bilayer of a-HfO2 on top of a-InGaZn4O7, Zn atom (bonded to 4 O at 1.93 to 2.03 Å; 2.7 Å from the defect's centre; 0.3 Å into the amorphous HfO2 from the interface) at an O vacancy (charge +2; 2.0 Å into the amorphous InGaZn4O7 from the interface) in a stack by HSE06 hybrid DFT (remark: one small model of the interface; includes a wider rearrangement of the stack; atoms move off their sites) → q_Zn (IAO, ground state) 1.51 e